compound & symmetry & system & theory & remark & result \\
\hline
Al$_{2}$As$_{6}$GaIn$_{3}$ & Cm & +2.4% biaxial strain parallel to (001) & DFT-PBEsol & - & V/N 26.0 Å³/atom \\
CoMgRuZr & F-43m & - & MACE-MPA-0 (machine-learned potential) & - & Hill-averaged shear modulus G$_{H}$ 60.02 GPa; Young's modulus (Voigt–Reuss–Hill average) 156.4 GPa; elastic modulus C$_{11}$ 213.0 GPa; elastic modulus C$_{12}$ 91.80 GPa; elastic modulus C$_{44}$ 59.64 GPa; ν$_{VRH}$ 0.303 \\
Fe$_{7}$Ni & Cmmm & +1.2% biaxial strain parallel to (001) & EAM (force field) & - & V/N 11.7 Å³/atom \\
C$_{4}$H$_{4}$GaI$_{3}$N$_{2}$ & P-1 & - & rVV10 & doubtful & effective mass of electrons 5.13 m0 \\